Ti2SeO (space group P-62m) by r²SCAN (remark: doubtful: the cell and its end members may not have kept one structure) => energy of mixing ΔE_mix (reference states: TiO and TiSe, both in space group P-6m2) 478.5 meV atom⁻¹